ordered In0.2Ga0.8As [R3m, no. 160] was studied in r2SCAN, where its a-axis length equals 4.068 angstrom, its lattice constant c equals 49.97 angstrom, its crystallographic density D_x equals 5.345 g/cm^3 and its average nearest-neighbor distance ⟨d_NN⟩ equals 2.466 angstrom.
BaPbBO3Br [P3] was studied in r2SCAN, where its a-axis length equals 5.116 angstrom, its lattice constant c equals 7.151 angstrom, its crystallographic density D_x equals 4.950 g/cm^3, its average nearest-neighbor distance ⟨d_NN⟩ equals 1.971 angstrom, its shortest Ba–neighbor distance in the first coordination shell equals 2.580 angstrom and its distance from Ba to its farthest first-shell neighbor equals 2.580 angstrom.
Within r2SCAN, WH [P63/mmc, no. 194] (-3% biaxial strain in the (0001) plane) is found to have an a-axis length of 2.840 angstrom, a lattice constant c of 4.840 angstrom, a crystallographic density D_x of 18.16 g/cm^3, an average nearest-neighbor distance ⟨d_NN⟩ of 2.038 angstrom, a shortest W–neighbor distance in the first coordination shell of 2.038 angstrom and a distance from W to its farthest first-shell neighbor of 2.038 angstrom.
Within r2SCAN+rVV10, VPtS3Te [P3m1, no. 156] is found to have an a-axis length of 3.510 angstrom, a lattice constant c of 11.80 angstrom, a crystallographic density D_x of 6.193 g/cm^3 and an average nearest-neighbor distance ⟨d_NN⟩ of 2.436 angstrom.
Within HSE06, Mg3Nb2O8 [C2/m, no. 12] (-4.5% uniaxial strain along [001]) is found to have an a-axis length of 10.51 angstrom, a lattice constant b of 6.163 angstrom, a lattice constant c of 4.946 angstrom, a crystallographic density D_x of 4.288 g/cm^3, an average nearest-neighbor distance ⟨d_NN⟩ of 1.888 angstrom and a shortest Nb–neighbor distance in the first coordination shell of 1.820 angstrom.
Within r2SCAN+rVV10, Pb2CdO2I2 [C2/m, no. 12] is found to have an a-axis length of 12.54 angstrom, a lattice constant b of 4.020 angstrom, a lattice constant c of 8.348 angstrom, a crystallographic density D_x of 7.593 g/cm^3, an average nearest-neighbor distance ⟨d_NN⟩ of 2.462 angstrom and a conventional-cell β of 122.3 degrees.
Within r2SCAN, Sr3Cu2O5 [Immm, no. 71] is found to have an a-axis length of 3.485 angstrom, a lattice constant b of 3.918 angstrom, a lattice constant c of 20.42 angstrom, a crystallographic density D_x of 5.598 g/cm^3, an average nearest-neighbor distance ⟨d_NN⟩ of 2.131 angstrom and a mean nearest-neighbour (NN) distance of copper for a coordination number of 4 of 1.954 angstrom.
V6SiAs [Pm-3, no. 200] was studied in r2SCAN, where its a-axis length equals 4.693 angstrom, its crystallographic density D_x equals 6.565 g/cm^3 and its average nearest-neighbor distance ⟨d_NN⟩ equals 2.379 angstrom.
Measurements on unstrained Cu2HgSiSe4 (wurtz-stannite, Pmn21) find a density of 6.248 g/cm³ (300 K, X-ray). Within HSE06, Cu2HgSiSe4 [I-42m, no. 121] (-1.5% biaxial strain in the (001) plane) is found to have an a-axis length of 5.665 angstrom, a lattice constant c of 11.24 angstrom, a crystallographic density D_x of 6.186 g/cm^3, an average nearest-neighbor distance ⟨d_NN⟩ of 2.373 angstrom, a shortest Se–neighbor distance in the first coordination shell of 2.293 angstrom and a distance from Se to its farthest first-shell neighbor of 2.660 angstrom.
HPbSeCl [C2/m, no. 12] (+3% biaxial strain in the (001) plane) was studied in r2SCAN+rVV10, where its a-axis length equals 11.39 angstrom, its lattice constant b equals 4.412 angstrom, its lattice constant c equals 8.678 angstrom, its crystallographic density D_x equals 5.430 g/cm^3, its average nearest-neighbor distance ⟨d_NN⟩ equals 2.116 angstrom and its shortest Pb–neighbor distance in the first coordination shell equals 2.763 angstrom.
Within r2SCAN, CdInPSe [R3m, no. 160] is found to have an a-axis length of 4.230 angstrom, a lattice constant c of 21.06 angstrom, a crystallographic density D_x of 5.148 g/cm^3, an average nearest-neighbor distance ⟨d_NN⟩ of 2.573 angstrom, a shortest P–neighbor distance in the first coordination shell of 2.540 angstrom and a distance from P to its farthest first-shell neighbor of 2.558 angstrom.
InAl2PAs2 [I-4m2, no. 119] (at 1 GPa) was studied in r2SCAN, where its a-axis length equals 4.043 angstrom, its lattice constant c equals 17.18 angstrom, its crystallographic density D_x equals 4.136 g/cm^3, its average nearest-neighbor distance ⟨d_NN⟩ equals 2.448 angstrom, its shortest As–neighbor distance in the first coordination shell equals 2.442 angstrom and its distance from As to its farthest first-shell neighbor equals 2.594 angstrom.
InGaAl2P4 [Amm2, no. 38] (+1% biaxial strain in the (001) plane) was studied in r2SCAN, where its a-axis length equals 3.980 angstrom, its lattice constant b equals 7.975 angstrom, its lattice constant c equals 11.02 angstrom, its crystallographic density D_x equals 3.441 g/cm^3, its average nearest-neighbor distance ⟨d_NN⟩ equals 2.392 angstrom and its shortest Al–neighbor distance in the first coordination shell equals 2.352 angstrom.
PbSi7C2Ge6 [Imm2] (+0.8% uniaxial strain along [001]) was studied in r2SCAN, where its a-axis length equals 7.370 angstrom, its lattice constant b equals 7.544 angstrom, its lattice constant c equals 10.92 angstrom, its crystallographic density D_x equals 4.725 g/cm^3, its average nearest-neighbor distance ⟨d_NN⟩ equals 2.199 angstrom and its shortest Si–neighbor distance in the first coordination shell equals 1.979 angstrom.
Al3NPAs [P3m1] was studied in r2SCAN, where its a-axis length equals 3.663 angstrom, its lattice constant c equals 18.18 angstrom, its crystallographic density D_x equals 3.158 g/cm^3, its average nearest-neighbor distance ⟨d_NN⟩ equals 2.153 angstrom, its shortest N–neighbor distance in the first coordination shell equals 1.887 angstrom and its distance from N to its farthest first-shell neighbor equals 1.888 angstrom.
Within r2SCAN, Ag2B2TeS2Se [C2, no. 5] (+1.2% biaxial strain in the (001) plane) is found to have an a-axis length of 10.42 angstrom, a lattice constant b of 5.535 angstrom, a lattice constant c of 6.099 angstrom, a crystallographic density D_x of 5.619 g/cm^3, an average nearest-neighbor distance ⟨d_NN⟩ of 2.160 angstrom and a shortest S–neighbor distance in the first coordination shell of 1.924 angstrom.